Crystal & Symmetry & Case & Theory & Result \\
\hline
CoNiTe$_4$ & P2/m & - & HSE & calculated VBM–CBM gap 0.00 eV \\
Li$_3$MoO$_3$F$_3$ & R3 & biaxially strained by +1% in the (0001) plane & r²SCAN & static dielectric constant 10.2 \\